[GAM] Pb4S7O (P1) (remark: doubtful: it includes the strain energy of another functional's geometry): formation energy = -0.26 eV/atom
[EAM (force field)] MoPt5 (P-62m) (remark: without LO-TO splitting): highest zone-center phonon frequency = 170 cm-1